Calculated properties

Q: What does DFT-r2SCAN give for NaAu in Cmcm, no. 63?
A: The theoretical density is 7.94 g cm⁻³, the ΔE vs. competing phases is 77 meV/atom, the atomization energy per atom is 2.52 eV/atom and the DOS at EF is 0.19 per eV per atom.

Task: estimate the r²SCAN+rVV10 result for NaCuCO3 in Ibca, no. 73.
Answer: theoretical density 3.68 g cm⁻³, ΔE vs. competing phases 25 meV/atom and atomization energy per atom 5.04 eV/atom